First-principles data

Q: What does PET-MAD-S 1.6 (machine-learned potential) give for monoclinic HfTi2TaSi8 (space group Pm, No. 6)?
A: The isotropic shear modulus μ (Hill approximation) is 97.15 GPa, the E_VRH is 237.1 GPa, the Poisson's ratio (Hill) is 0.220, the longitudinal wave velocity of the polycrystalline aggregate is 6.510 km s⁻¹, the transverse elastic wave velocity in the polycrystal is 3.900 km s⁻¹ and the Debye temperature from elastic constants is 524.1 K.

Task: estimate the MACE-MPA-0+D3(BJ) (machine-learned potential) result for LaYAl2O6 (space group P-3m1).
Answer: isotropic shear modulus μ (Hill approximation) 50.64 GPa, E_VRH 136.9 GPa, stiffness matrix element C11 169.7 GPa, stiffness matrix element C12 129.4 GPa, stiffness matrix element C13 138.2 GPa and stiffness matrix element C33 279.8 GPa

Task: estimate the r2SCAN result for trigonal Cd2HgS3 (space group P3m1, No. 156).
Answer: isotropic shear modulus μ (Hill approximation) 16.32 GPa, E_VRH 44.87 GPa, stiffness matrix element C11 87.80 GPa, stiffness matrix element C12 48.88 GPa and stiffness matrix element C13 43.01 GPa

Q: What does MACE-MPA-0 (machine-learned potential) give for WSiO4 (space group I41md)?
A: The isotropic shear modulus μ (Hill approximation) is 75.86 GPa, the E_VRH is 203.2 GPa, the stiffness matrix element C11 is 382.5 GPa, the stiffness matrix element C12 is 43.14 GPa, the stiffness matrix element C13 is 149.2 GPa and the stiffness matrix element C33 is 514.8 GPa.

Task: estimate the PET-OMAD-S (machine-learned potential) result for trigonal Mg3SeTe2 (space group P3m1, No. 156).
Answer: isotropic shear modulus μ (Hill approximation) 11.17 GPa, E_VRH 30.45 GPa, stiffness matrix element C11 55.94 GPa, stiffness matrix element C12 30.61 GPa, stiffness matrix element C13 25.64 GPa and stiffness matrix element C33 58.85 GPa

Task: estimate the PET-OMat-S (machine-learned potential) result for trigonal NbSiC2 (space group P3m1, No. 156).
Answer: isotropic shear modulus μ (Hill approximation) 58.46 GPa, E_VRH 158.7 GPa, stiffness matrix element C11 314.7 GPa, stiffness matrix element C12 108.4 GPa, stiffness matrix element C13 109.9 GPa and stiffness matrix element C33 387.3 GPa

Q: What does r2SCAN give for spinel titanium disulfide?
A: The isotropic shear modulus μ (Hill approximation) is 34.02 GPa, the E_VRH is 84.25 GPa, the stiffness matrix element C11 is 86.91 GPa, the stiffness matrix element C12 is 37.04 GPa, the stiffness matrix element C44 is 41.89 GPa and the Poisson's ratio (Hill) is 0.238.

Q: What does PET-OMAD-S (machine-learned potential) give for orthorhombic AgBiAsI (space group Pmc21, No. 26) (remark: doubtful: it relaxed to a cell whose proportions differ from the given one's by over 8%)?
A: The isotropic shear modulus μ (Hill approximation) is 10.64 GPa, the E_VRH is 28.25 GPa, the largest normal-mode wavenumber at the simulation cell's Brillouin-zone center is 173.9 cm^-1, the Poisson's ratio (Hill) is 0.327, the longitudinal wave velocity of the polycrystalline aggregate is 2.342 km s⁻¹ and the transverse elastic wave velocity in the polycrystal is 1.188 km s⁻¹.